Calculated properties

Formula  Space group  Method  Calculated smallest valence-to-conduction band separation at the same k-point [eV]  Calculated density [g cm⁻³]  Decomposition energy ΔE_d (compound minus competing phases) [meV/atom]
Ca4ZnO5  C2/m  DFT-HSE06  5.03  3.92  68